{"compound": "monoclinic C10H15N3O5", "space_group": "P2_1", "method": "r2SCAN+rVV10", "ΔEf [eV/atom]": -0.39}
{"compound": "tetragonal Ba-Pt-Ag compound Ba5Pt2Ag", "space_group": "I4/mcm", "method": "r²SCAN", "ΔEf [eV/atom]": -0.56}
{"compound": "orthorhombic Co-Zn-In compound Co2ZnIn", "space_group": "Pmmm", "method": "r²SCAN", "ΔEf [eV/atom]": 0.14}
{"compound": "Fr2TlEuF6", "space_group": "Fm-3m", "method": "r²SCAN", "ΔEf [eV/atom]": -3.11}